First-principles data

crystal, symmetry, system, experiment, method, remark, result
hexagonal manganese arsenide, P6₃/mmc, -, "saturation moment per atom = 1.7 μB (NiAs type, 0 K)", rSCAN, -, total magnetic moment per atom 1.57 μB per atom
Mn2Os5B4, Pbam, -, -, GGA-PBE, -, volume per atom 11.4 Å³ per atom
Sc3Ga2N5, I4/mmm, -1.2% biaxial strain in the (001) plane, -, GGA-PBE, -, unit-cell parameter a 3.103 Å; lattice constant c 22.36 Å; volumetric mass density 5.312 g/cc; mean nearest-neighbor separation 2.194 Å; shortest Sc–X distance (X in the first shell) 2.194 Å; distance from Sc to its farthest first-shell neighbor 2.318 Å
tetragonal BiThTe, P4/nmm, -, -, GGA-PBEsol, -, bulk modulus 74 GPa
rhombohedral CoIr₂Ru₂, R3m, +4.5% uniaxial deformation along [0001], -, BLYP, -, total magnetic moment per atom 0.30 μB per atom
monoclinic ordered Mg₀.₅Zn₀.₅O, Cm, +4.5% uniaxial deformation along [001], -, SevenNet-0 (machine-learned potential), -, strain-induced change in total energy 8.999 meV per atom; uniaxial normal stress (compression negative) 5.359 GPa
PtSSe, -, isolated sheet, -, r²SCAN, doubtful, valence band maximum below the vacuum level 6.62 eV
LiBiO3, C2/m, -, -, MACE-MPA-0 (machine-learned potential), -, ΔHf -1.33 eV/atom
tetragonal Sc₂LaS₄I, P4/mmm, -, -, HSE, -, computed minimum direct band gap 1.522 eV
rhombohedral MgGePAs, R3m, -, -, PET-OMAD-S (machine-learned potential), -, ΔHf -0.08 eV/atom
trigonal HfTiCrN₃, P3m1, +2.4% uniaxial deformation along [0001], -, SevenNet-l3i5 (machine-learned potential), -, volume per atom 10.1 Å³ per atom
orthorhombic PtCoFe₂, Amm2, -, -, GGA-PBE, -, volume per atom 12.8 Å³ per atom
fcc iridium, -, pressurized to 5 GPa, -, GGA-PBEsol, -, DOS within ~0.2 eV of EF 0.877 states/eV per atom; mean Fermi velocity ⟨vF⟩ 8.147 10⁵ m/s
orthorhombic Co₂Rh₂Ru₂TiTa, Pmmm, biaxially strained by +2.4% in the (001) plane, -, GGA-PBEsol, -, unit-cell parameter a 3.778 Å; lattice parameter b 3.872 Å; lattice constant c 7.364 Å; volumetric mass density 11.63 g/cc; mean nearest-neighbor separation 2.630 Å; shortest Ta–X distance (X in the first shell) 2.657 Å
rhombohedral Mo₆NdSe₈, R3̄, -, -, PET-OMat-S (machine-learned potential), -, volume per atom 21.1 Å³ per atom
tetragonal Cu₂CaGe₂, I4/mmm, -, -, GGA-PBEsol, -, volume per atom 16.9 Å³ per atom
tetragonal CuNaSe, P4/nmm, "+2.4% [110] uniaxial strain, lateral dimensions fixed", -, PET-MAD-S 1.6 (machine-learned potential), -, lowest Γ-point phonon frequency excluding acoustic modes (imaginary reported as negative) 56.20 cm-1
monoclinic Au₂PdPt, P2/m, "+1.5% [001] uniaxial strain, lateral dimensions fixed", -, GGA-PBE, -, DOS within ~0.2 eV of EF 0.662 states/eV per atom; mean Fermi velocity ⟨vF⟩ 4.821 10⁵ m/s; strain-induced change in total energy 2.836 meV per atom; uniaxial normal stress (compression negative) 3.405 GPa
NiPt, R-3m, -, "NiPt (disordered, Fm-3m): saturation moment per atom = 0.25 μB (disordered, vibrating sample magnetometer)", GGA-PBEsol, -, total magnetic moment per atom 0.48 μB per atom
rhombohedral ordered GeSe₀.₅Te₀.₅, R3̄m, -, -, PET-OMAD-S (machine-learned potential), -, volume per atom 23.6 Å³ per atom
monoclinic AgLi₂Br₃, C2/m, -, -, SevenNet-0+D3(BJ) (machine-learned potential), -, ΔHf -1.33 eV/atom
dhcp aluminum, -, -, "Al (Fm-3m): Young's modulus = 70 GPa (thin rod), Poisson's ratio = 0.345 (293 K, isotropic aggregate), longitudinal speed of sound = 6260 m/s (from measured elastic properties), transverse speed of sound = 3080 m/s (mean value); Al (fcc, Fm-3m): shear modulus = 26.1 GPa (polycrystal)", CHGNet 0.3.0 (machine-learned potential), -, Voigt–Reuss–Hill shear modulus 11.05 GPa; Young's modulus (Voigt–Reuss–Hill average) 31.01 GPa; energy relative to fcc 0.61 meV per atom; ν (Hill average) 0.403; polycrystalline longitudinal elastic wave velocity vl 5.018 km/s; transverse sound velocity vt of the polycrystalline aggregate 2.023 km/s
C15 ZrV2, Fd-3m, -2.4% biaxial strain in the (001) plane, -, MACE-MPA-0 (machine-learned potential), -, lowest Γ-point phonon frequency excluding acoustic modes (imaginary reported as negative) 41.41 cm-1
tetragonal Ti₃PbBa₂O₉, P4/mmm, pressurized to 5 GPa, -, GGA-PBE, doubtful, hole conductivity effective mass (directional harmonic mean) 1.516 m₀